Simulation summary

- InRh₁₂Sb₁₀Se₁₃ in P3, (101̄0) face: r2SCAN+rVV10 surface formation energy 1.44 J/m²
- PrAlO3 in I4/mcm, (101) surface: r2SCAN surface formation energy 1.90 J/m²